Simulation summary

Task: estimate the r2SCAN meta-GGA result for the fcc Al Σ17[1-10](223) symmetric tilt GB.
Answer: closest Al-Al approach 2.71 Å

Q: What does r2SCAN meta-GGA give for the Σ29 (520)[001] symmetric tilt grain boundary in CsCl-type RuAl (remark: a lower structure may exist)?
A: The closest Al-Al approach is 2.60 Å, the d_min(Al-Ru) is 2.35 Å and the closest Ru-Ru approach is 2.57 Å.